* orthorhombic RuTaO4 (space group #65): DFT (PBE) (remark: doubtful: it includes the strain energy of another functional's geometry) ΔEf -1.85 eV/atom
* tetragonal AlTaO4 (space group #113): r2SCAN meta-GGA (remark: doubtful: it includes the strain energy of another functional's geometry) ΔEf -3.12 eV/atom
* tetragonal SrPbF4 (space group #129): PET-MAD-S 1.6+D3(BJ) (machine-learned potential) ΔEf -3.34 eV/atom
* tetragonal Cs2InScBrCl5 (space group #107): DFT (PBE) ΔEf -1.88 eV/atom